crystal; symmetry; system; functional; formation energy [eV/atom]
palladium thallium selenide Pd3Tl2Se2; R-3m; -; DFT (PBE); -0.34
calcium scandium palladium germanide Ca8Sc2Pd30Ge5; R-3m; -; r2SCAN meta-GGA; -0.71
cesium mercury technetium bromide Cs2HgTcBr6; Fm-3m; -; r2SCAN meta-GGA; -1.17
strontium cobalt chloride SrCoCl4; I41/a; -; r2SCAN+U; -1.94
CsSbBr6; R-3m; -; r2SCAN+rVV10; -0.90
potassium cobalt oxide KCoO2; I-42d; -; PBE+U; -1.40
lanthanum platinum arsenide LaPt2As2; P4/nmm; -; r2SCAN meta-GGA; -1.03
barium terbium silver telluride BaTbAgTe3; Cmcm; -; r2SCAN meta-GGA; -1.50
Gd2CBr2; P-3m1; -; PBE+D3; -1.29
(N2H4)(Se2Br2)2; P-1; -; r2SCAN meta-GGA; -0.12
potassium molybdenum fluoride KMoF4; Fdd2; -; r2SCAN meta-GGA; -2.72
potassium copper oxide KCuO; I4/mmm; -; HSE06 hybrid DFT; -1.02
ordered Hg0.5Zn0.5S2C2N2; I-4; -; r2SCAN meta-GGA; 0.09
Sr-Tl compound SrTl; Fd-3m; no spin; r2SCAN meta-GGA; -0.18
rubidium lithium zinc sulfide RbLiZn3S4; I-4m2; -; HSEsol; -0.97
niobium molybdenum silicide NbMoSi4; P6222; -; r2SCAN meta-GGA; -0.47
europium copper arsenide EuCuAs; I41md; -; r2SCAN meta-GGA; -0.95
Nb7B2C6; P-3m1; -; r2SCAN meta-GGA; -0.66
lithium lutetium oxide LiLuO2; Pnma; -; r2SCAN meta-GGA; -3.17
Ta4NbAs2P3; P63/mmc; -; r2SCAN meta-GGA; -0.87
barium cobalt oxide Ba2Co2O5; Cc; -; r2SCAN+U; -2.06
nickel gallium germanide Ni4GaGe; Pmn21; -; DFT (PBEsol); -0.39
potassium vanadium arsenide K3VAs2; Ibam; -; r2SCAN meta-GGA; -0.55
Zr-Tl compound ZrTl; I4/mcm; -; r2SCAN meta-GGA; -0.01